Au replacing Cu (Au_Cu) in CuO (P4_2/mmc, no. 131) (1 of 16 replaced) was studied in r2SCAN+rVV10 (remark: doubtful: it includes the strain energy of another functional's geometry), where its substitution energy equals 1.60 eV.

Bi replacing Pt (Bi_Pt) in In2Pt3 (P6_3/mmc, no. 194) (1 of 24 replaced) was studied in PBEsol, where its substitution energy equals 2.02 eV.

Within PBEsol, P replacing Te (P_Te) in AlZr6Te2 (P31m, no. 157) (1 of 6 replaced) is found to have a substitution energy of -1.09 eV.

K substituting for La in rhombohedral LaAlO3 (R-3c) (1 in 8) was studied in HSE06 (remark: doubtful: it includes the strain energy of another functional's geometry), where its substitution energy equals 10.34 eV.

Ru replacing vanadium (Ru_V) in AlB2-type VB2 (P6/mmm, no. 191) (1 of 8 replaced) was studied in LDA (remark: doubtful: it includes the strain energy of another functional's geometry), where its substitution energy equals 3.10 eV.

Within r²SCAN, Cl replacing F (Cl_F) (site 2 of 2) in ZnSr2Te2F2 (P-4m2, no. 115) (1 of 8 replaced) is found to have a substitution energy of 2.93 eV.

S replacing O (S_O) (site 2 of 4) in SnCd2Si2O8 (C2/m, no. 12) (1 of 16 replaced) was studied in r²SCAN, where its substitution energy equals 3.86 eV.

Hf replacing Ru (Hf_Ru) in modified-fluorite RuO2 (1 of 8 replaced) was studied in r2SCAN+SOC, where its substitution energy equals -6.10 eV.

Within SG4, P replacing Te (P_Te) (next to 1 Al) in AlLaTe2 (Pm, no. 6) (1 of 12 replaced) is found to have a substitution energy of 0.62 eV.

Cd replacing Ag (Cd_Ag) (site 1 of 2) in SnAg3 (I4/mmm, no. 139) (1 of 24 replaced) was studied in r2SCAN+SOC (remark: doubtful: it includes the strain energy of another functional's geometry), where its substitution energy equals 0.15 eV.

N replacing O (N_O) (site 4 of 5) in LiHFeAsO5 (P-1, no. 2) (1 of 20 replaced) was studied in r²SCAN (remark: not the ground state), where its substitution energy equals 4.38 eV.

C substituting for N (3-fold site) in BaHf3N4 (P63/mmc) (1 in 24) was studied in r²SCAN (remark: doubtful), where its substitution energy equals 2.32 eV.

Cu replacing Zn (Cu_Zn) (site 1 of 2) in Zn3Cd2O5 (Imm2, no. 44) (1 of 9 replaced) was studied in r²SCAN, where its substitution energy equals 2.50 eV.

Au replacing Ru (Au_Ru) in RuLa3 (Pnma, no. 62) (1 of 8 replaced) was studied in r2SCAN+rVV10, where its substitution energy equals -0.86 eV.

Within r²SCAN, Ti replacing Hf (Ti_Hf) (13-fold site) in ZnRhHf4 (P4/mmm, no. 123) (1 of 16 replaced) is found to have a substitution energy of 0.19 eV.

Within SOGGA11, La replacing Sc (La_Sc) (13-fold site) in Sc5P4O (I4, no. 79) (1 of 15 replaced) (remark: doubtful: it includes the strain energy of another functional's geometry) is found to have a substitution energy of 0.32 eV.

B replacing Si (B_Si) in MgSiO3 post-perovskite (1 of 12 replaced) was studied in HSE06 (remark: doubtful: it includes the strain energy of another functional's geometry), where its substitution energy equals 5.40 eV.

Si substituting for As in In7As2Sb5 (C2/m) (1 in 6) was studied in PBEsol (remark: doubtful: it relaxed to a cell whose proportions differ from the given one's by over 8%), where its substitution energy equals 0.98 eV.

Within r2SCAN+D3(BJ)-ATM+SOC, Hf substituting for Sc in ScAg2Sb (P4/mmm) (1 in 8) is found to have a substitution energy of 1.04 eV.

Hf replacing Zr (Hf_Zr) (13-fold site) in ZnZr6N (P-1, no. 2) (1 of 18 replaced) was studied in optB88-vdW (remark: doubtful: it includes the strain energy of another functional's geometry), where its substitution energy equals 0.00 eV.

Within PBEsol, P replacing As (P_As) in In2AsSb (I-42d, no. 122) (1 of 8 replaced) is found to have a substitution energy of 0.04 eV.

Within HSE06, Ru replacing Ir (Ru_Ir) in IrBaO5 (P-1, no. 2) (1 of 4 replaced) (remark: doubtful: it includes the strain energy of another functional's geometry) is found to have a substitution energy of -1.08 eV.

Within r²SCAN, Au replacing Y (Au_Y) in Y2C3N6 (P-1, no. 2) (1 of 6 replaced) is found to have a substitution energy of 10.09 eV.

Sb replacing Te (Sb_Te) in Hg3Se2Te (Pmm2, no. 25) (1 of 4 replaced) was studied in r2SCAN+SOC (remark: doubtful: it includes the strain energy of another functional's geometry), where its substitution energy equals 0.92 eV.